{"formula": "Cs3MgH5", "sg": "I4/mcm", "xc": "r2SCAN meta-GGA", "rms displacement at 298 K (Cs, c) [Å]": 0.183, "rms displacement at 298 K (Cs, perpendicular to c) [Å]": 0.177, "rms displacement at 298 K (Mg, c) [Å]": 0.141, "rms displacement at 298 K (Mg, perpendicular to c) [Å]": 0.161, "rms displacement at 298 K (H, c) [Å]": 0.242, "rms displacement at 298 K (H, perpendicular to c) [Å]": 0.246}
{"formula": "ZrPdSi", "sg": "Pnma", "xc": "r2SCAN meta-GGA", "rms displacement at 298 K (Si, a) [Å]": 0.067, "rms displacement at 298 K (Si, b) [Å]": 0.064, "rms displacement at 298 K (Si, c) [Å]": 0.069}
{"formula": "RhTe", "sg": "P63/mmc", "xc": "r2SCAN meta-GGA", "rms displacement at 298 K (Rh, c) [Å]": 0.083, "rms displacement at 298 K (Rh, perpendicular to c) [Å]": 0.105, "rms displacement at 298 K (Te, c) [Å]": 0.090, "rms displacement at 298 K (Te, perpendicular to c) [Å]": 0.078}
{"formula": "trigonal Al2CaGe2O8", "sg": "#147", "xc": "r2SCAN meta-GGA", "rms displacement at 298 K (O, c) [Å]": 0.093, "rms displacement at 298 K (O, perpendicular to c) [Å]": 0.102}
{"formula": "monoclinic ZnNaKP2O7", "sg": "#14", "xc": "r2SCAN meta-GGA", "rms displacement at 298 K (O, a) [Å]": 0.122, "rms displacement at 298 K (O, b) [Å]": 0.126, "rms displacement at 298 K (O, c) [Å]": 0.136}
{"formula": "monoclinic HgAg2GeTe3Se", "sg": "#8", "xc": "r²SCAN+rVV10", "rms displacement at 298 K (Ag, a) [Å]": 0.199, "rms displacement at 298 K (Ag, b) [Å]": 0.212, "rms displacement at 298 K (Ag, c) [Å]": 0.226, "rms displacement at 298 K (Hg, a) [Å]": 0.229, "rms displacement at 298 K (Hg, b) [Å]": 0.170, "rms displacement at 298 K (Hg, c) [Å]": 0.202}
{"formula": "monoclinic Hg2SrO2Cl2", "sg": "#14", "xc": "r2SCAN meta-GGA", "rms displacement at 298 K (Sr, a) [Å]": 0.109, "rms displacement at 298 K (Sr, b) [Å]": 0.103, "rms displacement at 298 K (Sr, c) [Å]": 0.119, "rms displacement at 298 K (Hg, a) [Å]": 0.112, "rms displacement at 298 K (Hg, b) [Å]": 0.114, "rms displacement at 298 K (Hg, c) [Å]": 0.111}
{"formula": "PbDyCuSe3", "sg": "Pnma", "xc": "r2SCAN meta-GGA", "rms displacement at 298 K (Pb, a) [Å]": 0.196, "rms displacement at 298 K (Pb, b) [Å]": 0.179, "rms displacement at 298 K (Pb, c) [Å]": 0.151, "rms displacement at 298 K (Dy, a) [Å]": 0.095, "rms displacement at 298 K (Dy, b) [Å]": 0.086, "rms displacement at 298 K (Dy, c) [Å]": 0.109}
{"formula": "monoclinic AuMnO3", "sg": "#11", "xc": "r²SCAN+U", "rms displacement at 298 K (Mn, a) [Å]": 0.079, "rms displacement at 298 K (Mn, b) [Å]": 0.063, "rms displacement at 298 K (Mn, c) [Å]": 0.074, "rms displacement at 298 K (Au, a) [Å]": 0.073, "rms displacement at 298 K (Au, b) [Å]": 0.059, "rms displacement at 298 K (Au, c) [Å]": 0.071}
{"formula": "orthorhombic YOF", "sg": "#61", "xc": "r2SCAN meta-GGA", "rms displacement at 298 K (Y, a) [Å]": 0.063, "rms displacement at 298 K (Y, b) [Å]": 0.063, "rms displacement at 298 K (Y, c) [Å]": 0.064, "rms displacement at 298 K (O, a) [Å]": 0.072, "rms displacement at 298 K (O, b) [Å]": 0.076, "rms displacement at 298 K (O, c) [Å]": 0.072}
{"formula": "Ca2PtAlO6", "sg": "P21/c", "xc": "r2SCAN meta-GGA", "rms displacement at 298 K (Ca, a) [Å]": 0.078, "rms displacement at 298 K (Ca, b) [Å]": 0.077, "rms displacement at 298 K (Ca, c) [Å]": 0.078, "rms displacement at 298 K (Pt, a) [Å]": 0.048, "rms displacement at 298 K (Pt, b) [Å]": 0.048, "rms displacement at 298 K (Pt, c) [Å]": 0.047}
{"formula": "Ba5Zn2(BO3)4F2", "sg": "C2/c", "xc": "r2SCAN meta-GGA", "rms displacement at 298 K (B, a) [Å]": 0.086, "rms displacement at 298 K (B, b) [Å]": 0.097, "rms displacement at 298 K (B, c) [Å]": 0.092, "rms displacement at 298 K (O, a) [Å]": 0.104, "rms displacement at 298 K (O, b) [Å]": 0.117, "rms displacement at 298 K (O, c) [Å]": 0.124}
{"formula": "monoclinic OsSbS", "sg": "#14", "xc": "r2SCAN meta-GGA", "rms displacement at 298 K (S, a) [Å]": 0.058, "rms displacement at 298 K (S, b) [Å]": 0.058, "rms displacement at 298 K (S, c) [Å]": 0.058}
{"formula": "tetragonal MoBaO4", "xc": "r2SCAN meta-GGA", "rms displacement at 298 K (Ba, c) [Å]": 0.091, "rms displacement at 298 K (Ba, perpendicular to c) [Å]": 0.100, "rms displacement at 298 K (Mo, c) [Å]": 0.099, "rms displacement at 298 K (Mo, perpendicular to c) [Å]": 0.087, "rms displacement at 298 K (O, c) [Å]": 0.123, "rms displacement at 298 K (O, perpendicular to c) [Å]": 0.123}
{"formula": "orthorhombic HgCs2Se2", "sg": "#55", "xc": "r²SCAN+rVV10", "rms displacement at 298 K (Se, a) [Å]": 0.168, "rms displacement at 298 K (Se, b) [Å]": 0.182, "rms displacement at 298 K (Se, c) [Å]": 0.169}
{"formula": "CaHBr", "sg": "P4/nmm", "xc": "r²SCAN+rVV10", "rms displacement at 298 K (Ca, c) [Å]": 0.131, "rms displacement at 298 K (Ca, perpendicular to c) [Å]": 0.091, "rms displacement at 298 K (H, c) [Å]": 0.164, "rms displacement at 298 K (H, perpendicular to c) [Å]": 0.149, "rms displacement at 298 K (Br, c) [Å]": 0.123, "rms displacement at 298 K (Br, perpendicular to c) [Å]": 0.106}
{"formula": "trigonal IrCaTeO6", "sg": "#163", "xc": "r2SCAN meta-GGA", "rms displacement at 298 K (O, c) [Å]": 0.090, "rms displacement at 298 K (O, perpendicular to c) [Å]": 0.082}
{"formula": "kagome SnFe", "sg": "#191", "xc": "r2SCAN meta-GGA", "rms displacement at 298 K (Fe, c) [Å]": 0.075, "rms displacement at 298 K (Fe, perpendicular to c) [Å]": 0.075, "rms displacement at 298 K (Sn, c) [Å]": 0.092, "rms displacement at 298 K (Sn, perpendicular to c) [Å]": 0.083}
{"formula": "orthorhombic ReDy3O7", "sg": "#20", "xc": "r2SCAN meta-GGA", "rms displacement at 298 K (O, a) [Å]": 0.101, "rms displacement at 298 K (O, b) [Å]": 0.083, "rms displacement at 298 K (O, c) [Å]": 0.077}
{"formula": "RbHB2P2O9", "sg": "P21/c", "xc": "r2SCAN meta-GGA", "rms displacement at 298 K (B, a) [Å]": 0.076, "rms displacement at 298 K (B, b) [Å]": 0.090, "rms displacement at 298 K (B, c) [Å]": 0.095, "rms displacement at 298 K (P, a) [Å]": 0.082, "rms displacement at 298 K (P, b) [Å]": 0.082, "rms displacement at 298 K (P, c) [Å]": 0.088}
{"formula": "monoclinic Y4N2SeS2", "sg": "#12", "xc": "r2SCAN meta-GGA", "rms displacement at 298 K (Se, a) [Å]": 0.084, "rms displacement at 298 K (Se, b) [Å]": 0.074, "rms displacement at 298 K (Se, c) [Å]": 0.071, "rms displacement at 298 K (S, a) [Å]": 0.083, "rms displacement at 298 K (S, b) [Å]": 0.077, "rms displacement at 298 K (S, c) [Å]": 0.096}
{"formula": "tetragonal Ni2ZnF6", "sg": "#136", "xc": "r²SCAN+U", "rms displacement at 298 K (Zn, c) [Å]": 0.073, "rms displacement at 298 K (Zn, perpendicular to c) [Å]": 0.084, "rms displacement at 298 K (Ni, c) [Å]": 0.070, "rms displacement at 298 K (Ni, perpendicular to c) [Å]": 0.076, "rms displacement at 298 K (F, c) [Å]": 0.086, "rms displacement at 298 K (F, perpendicular to c) [Å]": 0.105}
{"formula": "monoclinic GaSrBaGeN", "sg": "#11", "xc": "r²SCAN+rVV10", "rms displacement at 298 K (Ga, a) [Å]": 0.089, "rms displacement at 298 K (Ga, b) [Å]": 0.090, "rms displacement at 298 K (Ga, c) [Å]": 0.105, "rms displacement at 298 K (Ge, a) [Å]": 0.097, "rms displacement at 298 K (Ge, b) [Å]": 0.086, "rms displacement at 298 K (Ge, c) [Å]": 0.116}
{"formula": "SrMg2MoN4", "sg": "Pmn21", "xc": "r2SCAN meta-GGA", "rms displacement at 298 K (Mo, a) [Å]": 0.059, "rms displacement at 298 K (Mo, b) [Å]": 0.066, "rms displacement at 298 K (Mo, c) [Å]": 0.064, "rms displacement at 298 K (N, a) [Å]": 0.081, "rms displacement at 298 K (N, b) [Å]": 0.089, "rms displacement at 298 K (N, c) [Å]": 0.086}